{"formula": "bismuth iron oxide BiFeO3", "sg": "R3m", "xc": "PBE", "electron band mass [mₑ]": 2.05}